Simulation summary

r²SCAN+rVV10 run on AlSbI6 in P21/m, (201) surface (remark: perhaps lowered by a distortion) finished: surface energy = 0.09 J/m2
r2SCAN run on (11-26) N2V3 surface in R-3c, rhombohedral finished: surface energy = 2.45 J/m2
r2SCAN run on (100) cubic perovskite HfO3Pb surface finished: surface energy = 0.81 J/m2
r2SCAN run on (011) CoGeTe surface in Pbca, orthorhombic, spin-restricted finished: surface energy = 1.06 J/m2
r2SCAN run on (221) SbTi6Zn surface in Pm-3, cubic finished: surface energy = 1.77 J/m2
r2SCAN run on (0001) AlIr3Pr2 surface in P63/mmc, hexagonal finished: surface energy = 1.62 J/m2
r2SCAN run on NbOs in Pm-3m, (110) surface finished: surface energy = 1.97 J/m2
r2SCAN run on (001) orthorhombic InO3Y surface finished: surface energy = 1.42 J/m2
r2SCAN run on (100) Ba3Mo2O8 surface in C2/c, monoclinic finished: surface energy = 0.57 J/m2
r2SCAN run on MgZrIn in Amm2, (115) surface finished: surface energy = 1.36 J/m2
r2SCAN run on (102) CuPt2 surface in Pnma, orthorhombic finished: surface energy = 1.59 J/m2
r2SCAN run on (010) CSnZr3 surface in Cmcm, orthorhombic finished: surface energy = 1.67 J/m2
r2SCAN run on (11-20) Ga3Ni2 surface in P-3m1, trigonal, spin-restricted finished: surface energy = 1.41 J/m2
r2SCAN run on MgIrGe in Pnma, (101) surface finished: surface energy = 1.24 J/m2
PBEsol run on (100) Cu2OTi3 surface in P4132, cubic finished: surface energy = 2.30 J/m2
r2SCAN run on (010) Ni2Se surface in Cmcm, orthorhombic finished: surface energy = 0.07 J/m2
r²SCAN+rVV10 run on (0001) Ca2I6Pb surface in R-3m, rhombohedral finished: surface energy = 0.09 J/m2
r2SCAN run on (001) B2Pd13 surface in P-1, triclinic finished: surface energy = 1.68 J/m2
r2SCAN run on Mo6Fe7 in R-3m, (02-21) surface finished: surface energy = 2.77 J/m2
r2SCAN run on (10-11) Nb8Rh surface in R-3, rhombohedral finished: surface energy = 2.53 J/m2
r2SCAN run on (111) GeTiZn2 surface in P4/mmm, tetragonal finished: surface energy = 1.10 J/m2
r²SCAN+rVV10 run on (10-12) C3HfNb2 surface in P-3m1, trigonal finished: surface energy = 1.97 J/m2
r2SCAN run on LuMoO4 in P-1, (11-1) surface finished: surface energy = 0.73 J/m2
r2SCAN run on (11-20) InMg2 surface in P-62m, hexagonal finished: surface energy = 0.73 J/m2